Simulation summary

We ran LAK + defect scattering theory on Ni replacing Si in orthorhombic zirconium silicide ZrSi2 (space group Cmcm, orthorhombic) (4c silicon site, first neighbor another silicon atom 2.39 Å away) (remark: not checked against measurements; may not be converged with the cell's size) and found that its direction-averaged residual resistivity per atomic percent in the dilute limit is 33.2 μΩ cm per at.%.

When an N atom (in C8H25MoN4; bonded to 2 C and Mo; one of 3 alike) of reacted Mo(NMe2)4 (turned into C8H25MoN4 (with H from the slab, on O)) on amorphous SiO2 with 4.1 OH per nm² (coverage 0.69 per nm²) is calculated with HSE06 ΔSCF on r2SCAN+rVV10 geometries (remark: not checked against measurements; one small patch, and a learned potential made the glass; the surface is metastable, as it has a lower form; other products may be lower), the core-level N 1s binding-energy shift (relative to N bonded to 2 C and Mo in gaseous Mo(NMe2)4) is -0.17 eV.

When the forward reaction of the aqueous equilibrium Si(CH3)3(OSi(OH)3) + HF ⇌ SiF(CH3)3 + Si(OH)4 (in pure water, 1 M undissociated molecules, continuum solvation only) is calculated with DLPNO-CCSD(T)/CBS//B3LYP-D4 plus ωB97M-V/SMD solvation (remark: checked against only a few measurements; the continuum hydrates HF too weakly), the ΔG of reaction (25 °C) is -36.7 kJ/mol.

We ran HSE06 hybrid DFT on wurtzite GaN with Li on 2.08% of the cation sites and Hf on 4.17% of the cation sites (stress-free, one quasi-random Ga45Hf2LiN48 cell, single domain) (remark: the same calculation in r2SCAN+rVV10 missed its lab check) and found that its piezoelectric coefficient d33 is 3.4 pm/V, its piezoelectric coefficient d31 is -1.6 pm/V, its piezoelectric coefficient d15 is -3.0 pm/V and its d33,f with in-plane substrate clamping, along c is 2.50 pm/V.

We ran LDA on r2SCAN+rVV10 geometries on I41/amd TiO2 (anatase) as a freestanding (100) slab 12 cation layers thick (clean surface) (remark: not checked against measurements) and found that its γ_surf (mean of both faces) is 0.92 J/m² and its absolute electrostatic potential energy difference between the vacuum regions on either side of the slab is 0.02 eV.

We ran ωB97M-V/SMD//B3LYP-D4 on Si–N bond cleavage by aqueous HF2⁻ in the silicon nitride cluster model Si(NH2)(OH)2-NH2 (3 additional explicit H₂O, etchant at 1 mol L⁻¹, associative reaction path) (remark: this method missed its lab check) and found that its free energy of the pre-reaction complex with respect to the isolated reactants at 25 °C is 5.5 kJ/mol, its first transition-state free energy referenced to the reactants at infinite separation (silicon–fluorine bond formation, 25 °C) is 38.1 kJ/mol, its ΔG(INT1, adduct) at 25 °C relative to separated reactants is -28.9 kJ/mol, its Gibbs energy ΔG of the 2nd intermediate (addition complex) relative to the infinitely separated reactants at 25 °C is -37.3 kJ/mol, its G_rel(TS2) at 25 °C (Si–N bond rupture, isolated reactants = 0) is -21.0 kJ/mol and its ΔG of the product complex vs. separated reactants (25 °C) is -59.8 kJ/mol.

We ran harmonic transition-state theory on r2SCAN+rVV10//rev-vdW-DF2 on the reaction cyclo[C(CC)CHCH(O)CHCHCH]* → cyclo[C(CC)CCH(O)CHCHCH]* + H* on Mo(111) (remark: the same calculation in rev-vdW-DF2 missed its lab check on barriers) and found that its base-10 logarithm of the forward reaction rate constant in s⁻¹ at 200 °C is 6.1, its base-10 logarithm of the forward reaction rate constant in s⁻¹ at 300 °C is 7.3, its base-10 logarithm of the forward reaction rate constant in s⁻¹ at 400 °C is 8.2 and its log₁₀(k_−1/s⁻¹), reverse step, per site with θ = 1 for each reacting adsorbate, T = 300 °C is 3.2.

We ran HSE06 hybrid DFT on As replacing N complexed with the Ga vacancy in wurtzite GaN (charge -2, spin 1/2, about Cs symmetry, nucleus: Ga with 3 N at 1.95 to 1.97 Å and 1 As at 2.36 Å, 2.36 Å from the atom with the most spin, mean of 2 alike) and found that its ⁶⁹Ga quadrupole coupling constant is 12.8 MHz, its ηQ is 0.57, its net spin within the atom's Voronoi cell is 0.051 electrons, its spin-up minus spin-down s occupation in the atom's PAW sphere is 0.005 electrons, its p contribution to the site's PAW-sphere spin magnetisation is 0.015 electrons and its integrated d spin density inside the atomic PAW sphere is 0.005 electrons.

We ran HSE06 hybrid DFT on Y on Hf's site in monoclinic HfO2 (space group P21/c) (charge 0, spin 1/2, about C1 symmetry, nucleus: O with 2 Hf at 1.99 to 2.10 Å and 1 Y at 2.16 Å, 2.9 Å from the atom with the most spin) (remark: a lower, rearranged state exists) and found that its p contribution to the site's PAW-sphere spin magnetisation is 0.023 electrons.

When NH3/graphene (one molecule, free-standing sheet, one C6 ring missing, 6 rim C replaced by N) is calculated with RPBE-D3(0) on r2SCAN+rVV10 geometries (remark: r2SCAN+rVV10 missed its lab check on the few such cases measured; one such state, which may not be the lowest), the energy relative to the free gas (dissociated and chemisorbed) is 0.321 eV.

We ran DFT (PBEsol) on the band of the twist of NH2 bonded to two Si (one mode per cell) at the reacting site after the step N-MoCl4* + NH3 → N-MoCl3(NH2)* + HCl (earlier: MoCl5 binds at N-H and loses Cl as HCl; one surface proton had also moved) on (0001)-oriented β-Si3N4 with 6.0 NH2 and 6.0 NH surface species per nm² (A_cell = 1.5 nm²) (remark: not checked against measurements; the product may have lower forms) and found that its surface-normal component of the infrared intensity per cell is 2.0 km/mol.

We ran rev-vdW-DF2//r2SCAN+rVV10 on the reaction ZnCl* + F* → ZnFCl(g) at the added Zn atom (originally bonded to 5 F) on ZnF2(110) surface with one added formula unit of ZnF2 (A = 1.65 nm² per surface cell) (remark: not checked against measurements) and found that its desorption energy of the volatile etch product is 1.60 eV.

We ran r2SCAN+rVV10 on Hf0.5Zr0.5O2 in the tetragonal P42/nmc phase with 3.12% silicon substitution on the cation sublattice (σ = 0, single SQS configuration, Zr16Hf15SiO64) and found that its CN_eff(Si) is 4.0, its mean bond length around Si is 1.676 angstrom, its CN_eff(Hf) is 6.5, its mean bond length around Hf is 2.131 angstrom, its CN_eff(Zr) is 6.6 and its mean bond length around Zr is 2.149 angstrom.

When Mo(NMe2)4 adsorbed on bare W(110) (non-dissociative adsorption, θ = 0.88 nm⁻²) is calculated with r2SCAN+rVV10 (remark: partly dissociated, with a bond stretched by over 18%; at best metastable, as a reacted form is lower in r2SCAN+rVV10), the q_ads (Bader, net) is -1.05 e and the change in work function on adsorption (ΔΦ) is -1.95 eV.

When a substitutional Ru dopant in Si-I (charge q = 0, n_def = 1×10²⁰ cm⁻³) is calculated with PBEsol (partly with r2SCAN force constants) + T-matrix and Boltzmann transport (remark: the same calculation in r2SCAN missed its lab check; from a small supercell, whose images affect the defect strongly), the avg. phonon-defect scattering rate (ΔIFC only, f = 1 THz) is 0.035 ns⁻¹, the avg. phonon-defect scattering rate (ΔIFC only, f = 1.5 THz) is 0.19 ns⁻¹, the avg. phonon-defect scattering rate (ΔIFC only, f = 2 THz) is 0.71 ns⁻¹, the avg. phonon-defect scattering rate (ΔIFC only, f = 3 THz) is 37 ns⁻¹, the avg. phonon-defect scattering rate (ΔIFC only, f = 4 THz) is 88 ns⁻¹ and the avg. phonon-defect scattering rate (ΔIFC only, f = 6 THz) is 71 ns⁻¹.

When F-43m GaAs containing 8.1×10²⁰ cm⁻³ of Mg_Ga defects (3.7% of Ga sites) (neutral dopants in a periodic supercell, undoped r2SCAN lattice parameters, without SOC) is calculated with r2SCAN meta-GGA (remark: not checked against measurements), the rms hole–defect scattering matrix element of the dopant multiplied by supercell volume Ω, for q = 0.64 Å⁻¹ at 0.34 eV from the valence band maximum is 29 eV Å³.

We ran r2SCAN-D4/SMD//B3LYP-D4 with 12 explicit outer waters on the aqueous half-reaction [VO(OH)(H2O)4]²⁺ + H⁺ + e⁻ ⇌ [VO(H2O)5]²⁺ (remark: the method's mean absolute error on like measurements is 0.30 V; a structure keeps a stray imaginary mode) and found that its standard reduction potential on the SHE scale is 0.69 V.

When the asymmetric 24.2° tilt grain boundary about [0001], (8 -9 1 0)/(2 -1 -1 0) in hcp Ru is calculated with RPBE (remark: not checked against measurements), the excess energy of the grain boundary per unit area is 1.86 J/m².

We ran HSE06 on r2SCAN geometries on a Zn atom (bonded to 4 O at 1.86 to 2.15 Å) in amorphous In-Ga-Zn oxide (In:Ga:Zn = 1:3:6) (defect-free, quenched sample 1) (remark: such values missed their lab check; a learned potential made the glass) and found that its zinc-67 quadrupolar coupling C_Q is -29.0 MHz.

When an N atom (bonded to 2 C and Al; one of 4 alike) of gaseous tris(dimethylamido)aluminium dimer ([Al(NMe2)3]2) (gas phase, single molecule) is calculated with r2SCAN on r2SCAN+rVV10 geometries, the Bader atomic charge q(N) in the electronic ground state is -1.50 e, the final-state Bader charge of N, including the core-hole charge is -1.29 e and the full span of initial-state N 1s XPS shifts within the set of like atoms (highest − lowest) is 0.17 eV.

We ran PBEsol on r2SCAN+rVV10 geometries on a perovskite CaTiO3 supercell of 8 formula units with 1 Ti replaced by Ca and 1 O removed (lowest-energy configuration found, zero stress, space group P1, pseudocubic axes with a ≤ b ≤ c) (remark: this method missed its lab check) and found that its electronic dielectric constant along a is 5.50, its bb component of the electronic dielectric tensor is 5.33 and its high-frequency dielectric constant along c is 5.42.

When an O vacancy with added S near the interface of amorphous SiO2 on amorphous InGaZnO4 (model 2) (0.5 Å into the amorphous InGaZnO4 from interface 2) is calculated with HISS (remark: one site in one model; shallow levels aren't counted), the thermodynamically stable charge state with EF at the valence band maximum of amorphous InGaZnO4 is 1 e and the stable charge state with the Fermi level at the conduction band minimum of a-InGaZnO4 is 0.00 e.

When gaseous Ga(allyl)2 (name: bis(allyl)gallium) is calculated with CCSD(T)//ωB97X-D3(BJ) (remark: not checked against measurements), the vertical ionisation energy (VIE) is 6.71 eV, the adiabatic ionisation energy is 5.95 eV, the electron affinity at the fixed neutral geometry is 1.22 eV, the adiabatic EA is 1.63 eV and the vertical detachment energy of the anion is 1.89 eV.

We ran LDA on r2SCAN+rVV10 geometries on a free-standing (210) slab of antipolar orthorhombic (Pbca) Hf0.5Zr0.5O2 with 3 cation layers (Miller indices referred to a 10.0 × 5.2 × 5.1 Å cell, alternating Hf and Zr planes, clean surface) (remark: not checked against measurements) and found that its bulk energy of the parent phase with respect to monoclinic P21/c bulk is 27.2 meV per cation.

When bond scission in Mo(C6H6)(NH3)* to give Mo(C6H6)* and NH3* on a β-Mo2N(001) slab terminated by Mo and N atoms is calculated with rev-vdW-DF2, the Mo-N separation at the saddle point for the dissociating bond is 2.56 angstrom, the magnitude of the imaginary vibrational wavenumber at the saddle point, slab kept rigid is 154 1/cm, the net charge on the adsorbate at the saddle point (Bader partitioning) is -0.77 e and the ΔZPE‡ (forward) is -0.06 eV.

We ran DFT (PBEsol) on tetragonal (P42/nmc) Hf0.5Zr0.5O2 with Y on 12.5% of the cation sites and compensating vacancies on 3.12% of the O sites (clamped to the polar phase's (111) plane at 0% biaxial strain, in its own lowest orientation, one quasi-random Hf14Zr14Y4O62 cell) (remark: not checked against measurements; the tetragonal cell is distorted, and is tetragonal only on average) and found that its pseudocubic short-axis length is 5.114 angstrom, its second-longest pseudocubic lattice parameter is 5.122 angstrom and its longest pseudocubic lattice constant is 5.146 angstrom.

We ran rev-vdW-DF2 on the ring species CCHCHCHCH adsorbed on HfSi(210) with Si as the outermost layer (b axis shortest, a axis longest) and found that its total net Bader charge summed over the adsorbate atoms is -1.30 e, its work function change upon adsorption at one adsorbate per 1.07 nm² is -0.28 eV and its highest harmonic vibrational frequency of the adsorbate is 3143 1/cm.

We ran r2SCAN meta-GGA on an O atom (bonded to 1 In, 1 Ga and 1 Zn; 2.82 Å from the defect) at an O vacancy (charge 0; the missing O was bonded to 2 In and 1 Zn; nearest metals In at 1.8 Å, In at 1.8 Å, Zn at 2.9 Å, Zn at 3.4 Å and Ga at 3.6 Å) in amorphous InGaZnO4 (remark: not checked against measurements; a learned potential made the glass; with the core hole its sign may differ) and found that its initial-state O 1s core-level binding energy shift relative to the O average in the defect-free film is -0.51 eV and its O 1s BE shift (initial state only, same atom, defective minus pristine) is 0.02 eV.

When gaseous BMeCl⁺ (singlet, cation of: chloro(methyl)boron) is calculated with ωB97X-D3(BJ), the stockholder (Hirshfeld) charge on B is 0.47 e, the Hirshfeld charge on the CH₃ ligand is 0.25 e and the stockholder (Hirshfeld) charge on Cl is 0.28 e.

We ran PBEsol on rescaled r2SCAN geometries on IrSi (space group Pnma) (remark: not checked against measurements) and found that its area-normalised bulk conductance in the ballistic limit ([001] direction, 300 K) is 0.330 ×10¹⁵ S/m².

We ran r2SCAN meta-GGA on a Ti interstitial in monoclinic tungsten oxide WO3 (space group P2_1/c, monoclinic) and found that its closest titanium–oxygen distance, charge state +4 is 1.93 angstrom.

We ran ωB97X-D3(BJ) on the gas-phase ligand exchange Pt(CH3)3Cp + AlH3 → PtH(CH3)3 + AlH2Cp (remark: a species has a lower, rearranged form) and found that its 298 K reaction entropy at 1 bar is 35.7 J/(mol K) and its ΔZPE_rxn is 1.3 kJ/mol.